First-principles data

| compound | space group | system | theory | result |
|---|---|---|---|---|
| BaCuAlSi2 | I-4m2 | -0.8% uniaxial strain along [001] | SevenNet-l3i5 (machine-learned potential) | atomic volume 20.3 Å3/atom |
| LiNbO2 | P63/mmc | - | PBEsol | low-frequency dielectric constant 14.9 |
| AuInSb | R-3m, No. 166 | - | v2-sregTM | DOS near E_F (about ±0.2 eV) 0.392 states/eV per atom |
| YRuGa5 | P4/mmm, No. 123 | - | LDA | formation energy -0.54 eV/atom |